DFT-PBEsol predicts that SrPdCd in P-6m2 has a bulk elastic modulus of 48 GPa.
mBEEF gives Sc2H2O2SeS in Pm a calculated minimum direct band gap of 2.314 eV.
DFT (LDA) gives Sn2PbGeSe2Te2 in Pm a formation energy of -0.24 eV/atom.
PBEsol on HSE06 bands + SOC gives Ca2PtSe in R-3m a one-third of the trace of the electron mobility tensor at 300 K of 299.4 cm²/(V s), a basal-plane component of the electron mobility tensor at 300 K of 341.0 cm²/(V s), a μe along c at 300 K of 216.0 cm²/(V s), a hole mobility at 300 K averaged over x, y and z of 90.04 cm²/(V s), a hole drift mobility μp (⊥ c, T = 300 K) of 57.30 cm²/(V s) and an out-of-plane (c-axis) hole mobility at 300 K of 155.5 cm²/(V s).
HSE06+BSE gives Cs2PbZnF6 in Fm-3m a ground-state direct-exciton binding energy of 1.181 eV, an E_opt (first bright exciton) of 5.498 eV and a refractive index at 589 nm including excitonic effects of 1.763.
DFT-PBEsol gives MgIr2 in Fd-3m an isotropically averaged Drude plasma energy of 3.815 eV, a product of resistivity and electron mean free path, averaged over directions of 11.19 10⁻¹⁶ Ω m², a Voigt-Reuss-Hill Poisson ratio ν_VRH of 0.355, a speed of sound (longitudinal, polycrystalline) of 4.653 km/s, a transverse sound velocity vt of the polycrystalline aggregate of 2.208 km/s and an elastic-constant Debye temperature TD of 292.4 K.
DFT-r2SCAN predicts that Zn3CdSe4 in Amm2 has an atomic volume of 25.4 Å³/atom.
HSE06+BSE predicts that Mg3ZnO4 in Pm-3m (+2% equibiaxial strain in (001)) has a refractive index at 589 nm including excitonic effects of 1.883.
DFT-r2SCAN predicts that PdPtAgS3 in C2/m (remark: doubtful) has an electron band mass of 0.27 mₑ.
DFT-HSE06 gives epsilon-Ti2N in P4_2/mnm (uniaxially strained by +1.5% along [110]) a lowest q = 0 optical phonon frequency ν_opt (minus sign if imaginary) of 69.59 cm-1.
DFT-PBEsol gives AgGeP in R3m an atomic volume of 21.7 Å³/atom.
PET-OMAD-S (machine-learned potential) predicts that In3NP2 in Imm2 has a bulk elastic modulus of 80 GPa.
TASK gives BaAgP in P-6m2 (-3% uniaxial strain along [0001]) a calculated minimum direct band gap of 1.445 eV.
GFN1-xTB (tight binding) gives SnBi2Se2Te2 in R3m (-0.8% equibiaxial strain in (0001)) a strain energy of 0.683 meV per atom and a mean in-plane stress (negative in compression) of -0.503 GPa.
DFT (LDA) predicts that MgSc2Se2Te2 in P1 has an electron band mass of 1.49 mₑ.
DFT-HSE06 predicts that SbGa3Se4Te2 in Cm has a crystallographic density Dx of 4.921 g/cm3, a nearest-neighbor distance averaged over all atoms of 2.460 Å, a cell parameter a of 13.53 Å, a b-axis length of 3.986 Å, a length of lattice vector c of 13.20 Å and a β (conventional cell) of 121.2 deg.